First-principles data

When the (111) surface of Mg6Bi2N in Fm-3m (15.6 Å film) is calculated with HSE06, the computed band gap is 0.00 eV.
We ran optB88-vdW on InSbSeTe₂ in R3̄m, No. 166 and found that its computed band gap is 0.29 eV.
We ran HSE06 on Hf₃PdNi₂Al₃ in P6̄2m, No. 189 and found that its computed band gap is 0.00 eV.
When RhAg₂Zn₅(100) surface in I4/mmm, No. 139 (5.9 Å thick film) is calculated with HSE06, the computed band gap is 0.00 eV.
When Ca₂OCl₂ in P3̄m1, No. 164 is calculated with GAM, the computed band gap is 4.33 eV.
When Sr₃SiCl₂(100) surface in Immm, No. 71 (12.2 Å thick film) is calculated with r2SCAN+D3(BJ), the computed band gap is 0.29 eV.
We ran HSE06 on LaFeAl₄ in Pmma, No. 51 and found that its computed band gap is 0.00 eV.
When a sheet of InGaS2Se in Cmc21 (1 layer) is calculated with HSEsol, the computed band gap is 2.92 eV.